Calculated properties

Within HSE06 + spin-orbit coupling, Cd0.125Mg0.875S0.625Se0.375/In0.625Al0.375As0.5625P0.4375, (110) orientation, at the in-plane lattice constant of InP is found to have a VBM of the first layer relative to the second layer of -1.60 eV, a computed band gap Eg of the first layer of 3.33 eV and a computed band gap Eg of the second layer of 1.47 eV. YPO4(100)/BeS(111)B was studied in r²SCAN+rVV10, where its W_sep equals 1.06 J/m2, its shortest nearest-neighbor distance across the interface equals 1.56 Å and its interface dipole barrier equals -1.38 eV. Within r²SCAN+rVV10, P-3m1 SrMg2Bi2(0001) on F-43m VFeSb(110) is found to have a W_sep of 1.45 J/m2, a shortest nearest-neighbor distance across the interface of 2.50 Å and an interface dipole barrier of -1.04 eV. PbS(100)/ZnSnAs2(100) was studied in r²SCAN+rVV10, where its W_sep equals 0.768 J/m2, its shortest nearest-neighbor distance across the interface equals 2.49 Å and its interface dipole barrier equals -0.810 eV. Ta2AlC(0001)/TaSb2(10-1) was studied in r²SCAN+rVV10, where its W_sep equals 2.66 J/m2, its shortest nearest-neighbor distance across the interface equals 2.68 Å and its contact potential difference Φ(film) − Φ(substrate) equals 0.129 eV. Within r²SCAN+rVV10, IrO2(110)/KMgF3(100) (remark: this method failed a lab check: work of separation) is found to have a W_sep of 1.31 J/m2. Within r²SCAN+rVV10 with HSE06 band edges, rhombohedral CuAlO2(01-12)/WSe2(0001) is found to have a VBM of the film relative to the substrate of -0.860 eV and a CBM of the film relative to the substrate of 1.22 eV. Within r²SCAN+rVV10, PtIn2(110)/AgAlTe2(101) (remark: this method failed a lab check: work of separation) is found to have a W_sep of 0.896 J/m2. the Lu/Ga2AsSb(001) metal-semiconductor junction was studied in r2SCAN meta-GGA, where its interfacial energy equals -2.91 J/m2. Within r²SCAN with HSE06 band edges, Bi3Ir on amorphous HfSiO4 (remark: a learned potential made the glass; doubtful) is found to have a Schottky barrier height for holes of 4.46 eV. Within r²SCAN+rVV10 with HSE06 band edges, 1L-PbI2 contacted by PtTe2 (remark: this method failed a lab check: a barrier's change between two contacts, against spectra) is found to have a Schottky barrier height for holes of 2.44 eV. Within r²SCAN+rVV10, 1L-ZrS2 contacted by Pb(100) is found to have a work of separation without relaxation of 0.479 J/m2, an interlayer distance of 2.97 Å, a contact work function of 3.99 eV and a shift of the vacuum level caused by the 2D overlayer of 1.28 eV.